{"formula": "SrBi2O4", "sg": "R-3m", "case": "+4.5% axial strain along [11-20] at fixed cross-section", "xc": "rVV10", "theoretical band gap Eg [eV]": 2.19}
{"formula": "RbSnSb", "sg": "R3m", "xc": "SCAN", "theoretical band gap Eg [eV]": 0.31}